First-principles data

compound  system  functional  remark  theoretical doped-minus-undoped band gap difference using the host-like band edges [eV]
ZnO (P63mc) at a doping level of 1.2×10²¹ cm⁻³ (2.78% substitution of Zn by Al)  periodic charge-neutral doping, pristine r2SCAN lattice constants, SOC not included  r2SCAN  the same calculation in HSE06 missed its lab check  -0.013
Si (Fd-3m) substitutionally doped with 1.5×10²¹ cm⁻³ Sn (3.12 at.%)  periodic charge-neutral doping, pristine r2SCAN lattice constants, SOC not included  LAK on r2SCAN geometries  the same calculation in HSE06 missed its lab check  -0.076
InAs (space group F-43m) doped with 5.6×10²⁰ cm⁻³ Se occupying 3.12% of the As sublattice  without spin-orbit coupling, r2SCAN+rVV10 cell size and shape kept as before doping, periodically spaced neutral dopants  r2SCAN  the same calculation in HSE06 missed its lab check  -0.009
crystalline germanium (Fd-3m) with 8.1×10²⁰ cm⁻³ of antimony impurities occupying 1.85% of the lattice sites  neutral dopants arranged periodically, fixed undoped r2SCAN cell, without spin-orbit interaction, E$_c$ evaluated at L  LAK on r2SCAN geometries  the same calculation in HSE06 missed its lab check  -0.009
crystalline germanium (Fd-3m) with 3.4×10²⁰ cm⁻³ of tellurium impurities occupying 0.781% of the lattice sites  neutral dopants arranged periodically, fixed undoped r2SCAN cell, without spin-orbit interaction, E$_c$ evaluated at L  r2SCAN  the same calculation in HSE06 missed its lab check; the band edge that is followed isn't the host's outermost in this method; its carriers are neither clearly free nor bound  -0.022
heavily boron-doped SiGe (F-43m, 1.5×10²¹ dopant atoms/cm³ on 6.25% of the germanium sites)  chemically ordered alloy, periodic neutral impurities, r2SCAN lattice of the undoped host, spin-orbit coupling neglected  r2SCAN  the same calculation in HSE06 missed its lab check  -0.033
SiGe (space group F-43m) doped with 7.3×10²⁰ cm⁻³ P occupying 3.12% of the Si sublattice  chemically ordered alloy, periodic neutral impurities, r2SCAN lattice of the undoped host, spin-orbit coupling neglected  r2SCAN  the same calculation in HSE06 missed its lab check  -0.007
In2O3 (Ia-3) with Lu on 3.12% of the In sites (9.5×10²⁰ cm⁻³)  periodic array of neutral dopants, site beside 6 O, at the undoped r2SCAN lattice, site symmetry 2, no spin-orbit coupling  TASK on r2SCAN geometries  the same calculation in HSE06 missed its lab check; another form is close in energy, and other methods may prefer it  0.096
ZnO (P63mc) with Al on 2.08% of the Zn sites (8.8×10²⁰ cm⁻³)  periodic array of neutral dopants, at the undoped r2SCAN lattice, no spin-orbit coupling  HSE06 on r2SCAN geometries  this method missed its lab check  -0.092
β-Ga$_2$O$_3$:W (C2/m) with [W] = 1.6×10²¹ cm⁻³ (4.17% of the Ga sites)  neutral dopant in a periodic supercell, site coordinated by 6 O, undoped r2SCAN lattice parameters, C$_s$ site symmetry, without SOC  TASK on r2SCAN geometries  the same calculation in HSE06 missed its lab check; other states lie between the host-like edges  0.144
β-Ga$_2$O$_3$:Hf (C2/m) with [Hf] = 1.6×10²¹ cm⁻³ (4.17% of the Ga sites)  neutral dopant in a periodic supercell, site coordinated by 6 O, undoped r2SCAN lattice parameters, C$_s$ site symmetry, without SOC  HSE06 on r2SCAN geometries  this method missed its lab check  -0.043
crystalline silicon (Fd-3m) with 7.7×10²⁰ cm⁻³ of tellurium impurities occupying 1.56% of the lattice sites  periodic charge-neutral doping, pristine r2SCAN lattice constants, SOC not included  LAK on r2SCAN geometries  the same calculation in HSE06 missed its lab check  -0.109
cubic SiC (3C, F-43m) with 6.25% of the silicon atoms replaced by bismuth (3.0×10²¹ cm⁻³)  periodic charge-neutral doping, pristine r2SCAN lattice constants, SOC not included  r2SCAN  the same calculation in HSE06 missed its lab check  0.052
3C-SiC (F-43m) at a substitutional As doping level of 7.6×10²⁰/cm³ (1.56% of Si sites)  periodic charge-neutral doping, pristine r2SCAN lattice constants, SOC not included  LAK on r2SCAN geometries  the same calculation in HSE06 missed its lab check  -0.029
SnO2 (P42/mnm) with F on 3.12% of the O sites (1.7×10²¹ cm⁻³)  periodic array of neutral dopants, at the undoped r2SCAN lattice, no spin-orbit coupling  r2SCAN  the same calculation in HSE06 missed its lab check  -0.077
2H-MoS2 (P63/mmc) with Ta on 12.5% of the Mo sites (2.3×10²¹ cm⁻³)  bulk layered crystal, periodic array of neutral dopants, at the undoped r2SCAN+rVV10 lattice, no spin-orbit coupling  r2SCAN on r2SCAN+rVV10 geometries  the same calculation in HSE06 missed its lab check  -0.130
cubic SiC (3C, F-43m) with 3.7% of the silicon atoms replaced by phosphorus (1.8×10²¹ cm⁻³)  periodic charge-neutral doping, pristine r2SCAN lattice constants, SOC not included  TASK on r2SCAN geometries  the same calculation in HSE06 missed its lab check  -0.061
heavily tellurium-doped InAs (F-43m, 1.1×10²¹ dopant atoms/cm³ on 6.25% of the arsenic sites)  without spin-orbit coupling, r2SCAN+rVV10 cell size and shape kept as before doping, periodically spaced neutral dopants  r2SCAN  the same calculation in HSE06 missed its lab check  0.069
3.0×10²¹ cm⁻³ Sn-doped SiC (polytype 4H, P63mc, Si-site dopant fraction 6.25%)  neutral impurity under periodic boundary conditions, hexagonal-layer site surrounded by 4 C, site-symmetry group 3m, cell held at the undoped r2SCAN lattice, without spin-orbit coupling  r2SCAN  the same calculation in HSE06 missed its lab check; another form is close in energy, and other methods may prefer it; other states lie between the host-like edges  -0.058
heavily phosphorus-doped InAs (F-43m, 1.1×10²¹ dopant atoms/cm³ on 6.25% of the arsenic sites)  without spin-orbit coupling, r2SCAN+rVV10 cell size and shape kept as before doping, periodically spaced neutral dopants  r2SCAN  the same calculation in HSE06 missed its lab check  0.021
GaN (P63mc) at a doping level of 1.2×10²¹ cm⁻³ (2.78% substitution of N by Se)  periodic charge-neutral doping, pristine r2SCAN lattice constants, SOC not included  r2SCAN  the same calculation in HSE06 missed its lab check  -0.022
ZnO (P63mc) with Y on 2.78% of the Zn sites (1.2×10²¹ cm⁻³)  periodic array of neutral dopants, at the undoped r2SCAN lattice, no spin-orbit coupling  r2SCAN  the same calculation in HSE06 missed its lab check  0.035
4H-SiC (P63mc) with P on 0.781% of the C sites (3.8×10²⁰ cm⁻³)  periodic array of neutral dopants, site beside 4 Si (quasi-cubic), at the undoped r2SCAN lattice, site symmetry 3m, no spin-orbit coupling  LAK on r2SCAN geometries  the same calculation in HSE06 missed its lab check; another form is close in energy, and other methods may prefer it  -0.050
crystalline germanium (Fd-3m) with 2.0×10²⁰ cm⁻³ of tin impurities occupying 0.463% of the lattice sites  neutral dopants arranged periodically, fixed undoped r2SCAN cell, without spin-orbit interaction, E$_c$ evaluated at L  LAK on r2SCAN geometries  the same calculation in HSE06 missed its lab check  0.000
Ge (Fd-3m) with In on 0.463% of the Ge sites (2.0×10²⁰ cm⁻³)  periodic array of neutral dopants, at the undoped r2SCAN lattice, no spin-orbit coupling, conduction band edge taken at L  r2SCAN  the same calculation in HSE06 missed its lab check; the band edge that is followed isn't the host's outermost in this method  -0.023
cubic SiC (3C, F-43m) with 3.7% of the silicon atoms replaced by gallium (1.8×10²¹ cm⁻³)  periodic charge-neutral doping, pristine r2SCAN lattice constants, SOC not included  r2SCAN  the same calculation in HSE06 missed its lab check  -0.082
ZnO (P63mc) at a doping level of 1.2×10²¹ cm⁻³ (2.78% substitution of Zn by In)  periodic charge-neutral doping, pristine r2SCAN lattice constants, SOC not included  r2SCAN  the same calculation in HSE06 missed its lab check  -0.131
SiGe (space group F-43m) doped with 2.2×10²⁰ cm⁻³ Ga occupying 0.926% of the Si sublattice  chemically ordered alloy, periodic neutral impurities, r2SCAN lattice of the undoped host, spin-orbit coupling neglected  r2SCAN  the same calculation in HSE06 missed its lab check  -0.025
crystalline germanium (Fd-3m) with 8.1×10²⁰ cm⁻³ of silicon impurities occupying 1.85% of the lattice sites  neutral dopants arranged periodically, fixed undoped r2SCAN cell, without spin-orbit interaction, E$_c$ evaluated at L  HSE06 on r2SCAN geometries  this method missed its lab check; the band edge that is followed isn't the host's outermost in this method  0.016
B-doped 4H-SiC (P6₃mc, 1.56% of Si sites substituted, 7.6×10²⁰ cm⁻³)  neutral impurity under periodic boundary conditions, hexagonal-layer site surrounded by 4 C, site-symmetry group 3m, cell held at the undoped r2SCAN lattice, without spin-orbit coupling  TASK on r2SCAN geometries  the same calculation in HSE06 missed its lab check; another form is close in energy, and other methods may prefer it  -0.041
N-substituted diamond (Fd-3m, N/(N+C) = 1.56%, N content 2.8×10²¹ cm⁻³)  periodic doping, neutral charge state, lattice vectors held at pristine r2SCAN values, 3m symmetry at the dopant, SOC off  LAK on r2SCAN geometries  not checked against measurements; other states lie between the host-like edges  -0.081
GaAs (space group F-43m) doped with 8.1×10²⁰ cm⁻³ S occupying 3.7% of the As sublattice  periodic charge-neutral doping, pristine r2SCAN lattice constants, SOC not included  HSE06 on r2SCAN geometries  this method missed its lab check  -0.216